Crystal  Symmetry  System  Method  Remark  Formation energy [eV]
Zr3Ta5C8  C2/m  neutral C vacancy (site 3 of 4), 48-atom cell, from the pure elements  DFT-PBEsol  -  0.44
Tl₂Hg₃Se₄  C2/c, no. 15  neutral vacant Tl site, 36-atom cell, from the pure elements  r2SCAN+SOC  doubtful: it includes the strain energy of another functional's geometry  1.67
SrY3In4  P4/mmm  neutral Sr vacancy, 32-atom cell, from the pure elements  TM  doubtful: it includes the strain energy of another functional's geometry  1.85
Ba₃SeO₆  R3̄, no. 148  neutral vacant Ba site (9-fold site), 30-atom cell, from the pure elements  DFT (r2SCAN)  -  8.72
CaZnSn  F-43m  neutral Sn vacancy, 24-atom cell, from the pure elements  SevenNet-0 (machine-learned potential)  -  1.80
MgScNi  P4/mmm  neutral Ni vacancy, 24-atom cell, from the pure elements  hybrid DFT (HSE06)  doubtful: it includes the strain energy of another functional's geometry  1.24
Pb₅SSe₂Te₂  Immm, no. 71  neutral Se antisite on the Pb site (next to 2 S and 4 Te), 30-atom cell, from the pure elements  optB88-vdW  doubtful: it includes the strain energy of another functional's geometry  1.72
NaBi2TaO6  R3  neutral Ta vacancy, 40-atom cell, from the pure elements  DFT (LDA)  doubtful: it includes the strain energy of another functional's geometry  13.62